{"formula": "Sr2CrO3Cl", "sg": "P4/nmm", "xc": "r2SCAN+U", "ρ_calc [g/cc]": 4.72, "decomposition energy (negative if stable) [meV/atom]": -17}
{"formula": "Ca2ZnSi", "sg": "P21/m", "xc": "DFT-r2SCAN", "ρ_calc [g/cc]": 2.92, "decomposition energy (negative if stable) [meV/atom]": 27, "E_coh [eV per atom]": 3.03, "DOS at EF [per eV per atom]": 0.12}
{"formula": "Y3U2Ru4", "sg": "C2/m", "xc": "DFT-r2SCAN", "ρ_calc [g/cc]": 9.56, "decomposition energy (negative if stable) [meV/atom]": 46, "E_coh [eV per atom]": 5.83, "DOS at EF [per eV per atom]": 0.64}
{"formula": "Y5SnTe4", "sg": "I4/m", "xc": "r2SCAN+rVV10", "ρ_calc [g/cc]": 6.10, "decomposition energy (negative if stable) [meV/atom]": 4, "E_coh [eV per atom]": 5.00, "DOS at EF [per eV per atom]": 0.44}
{"formula": "SmThN2", "sg": "R-3m", "xc": "DFT-PBEsol", "ρ_calc [g/cc]": 10.42, "decomposition energy (negative if stable) [meV/atom]": 4, "DOS at EF [per eV per atom]": 0.29}
{"formula": "HfTiZnN", "sg": "P63mc", "xc": "DFT-r2SCAN", "ρ_calc [g/cc]": 8.87, "decomposition energy (negative if stable) [meV/atom]": 121, "E_coh [eV per atom]": 5.40, "DOS at EF [per eV per atom]": 0.42}
{"formula": "Ag2HgSnTeSe3", "sg": "Cm", "xc": "optB86b-vdW", "ρ_calc [g/cc]": 6.34, "decomposition energy (negative if stable) [meV/atom]": 57}
{"formula": "Ti4NbC4", "sg": "I4/m", "xc": "DFT-r2SCAN", "ρ_calc [g/cc]": 5.34, "decomposition energy (negative if stable) [meV/atom]": 41, "E_coh [eV per atom]": 7.06, "DOS at EF [per eV per atom]": 0.42}
{"formula": "stannite-type Cu2ZnGeTe4", "lab value": "density = 6.067 g/cm³ (stannite, 300 K, X-ray)", "xc": "DFT-r2SCAN", "ρ_calc [g/cc]": 5.92, "decomposition energy (negative if stable) [meV/atom]": 12, "E_coh [eV per atom]": 3.01, "DOS at EF [per eV per atom]": 0.04}
{"formula": "Sr2V3O9", "sg": "Cc", "xc": "r2SCAN+U", "ρ_calc [g/cc]": 4.23, "decomposition energy (negative if stable) [meV/atom]": -6}
{"formula": "GdYV2O8", "sg": "I-4m2", "xc": "r2SCAN+U", "ρ_calc [g/cc]": 4.87, "decomposition energy (negative if stable) [meV/atom]": 1}
{"formula": "Pd2InGa", "sg": "P63/mmc", "xc": "DFT-r2SCAN", "ρ_calc [g/cc]": 9.62, "decomposition energy (negative if stable) [meV/atom]": 10, "E_coh [eV per atom]": 3.96, "DOS at EF [per eV per atom]": 0.25}